{"formula": "bare Cu(111)", "case": "surface Cu atom (bonded to 9 Cu, and to Cl of the adsorbate; 0.1 Å above the adsorbate-free surface's top heavy atom) beside intact adsorbed CH3Cl, coverage 1.14 per nm²", "xc": "PBEsol ΔSCF on r2SCAN+rVV10 geometries", "Cu 2p3/2 core-level binding energy relative to EF (calibrated against one experimental peak) [eV]": 932.57, "Cu 2p3/2 BE shift from the substrate signal [eV]": -0.24}